DFT results

## Ba₂B₅O₁₀H (P2₁/c, monoclinic)
r2SCAN results
electron density of states mass: 0.74 m_e
effective density of conduction states at 300 K: 1.6e+19 per cm³
distance to the next conduction band: 0.29 eV
hole mass: 19 m_e
hole density of states mass: 16 m_e
effective density of valence states at 300 K: 1.6e+21 per cm³

## AgYO₂ (R3̄m, rhombohedral)
r2SCAN results
shear modulus: 30.9 GPa
Young's modulus: 85.2 GPa
Poisson ratio: 0.38
density: 5.76 g/cm³
hydrostatic bulk modulus: 113 GPa
universal anisotropy index: 6.0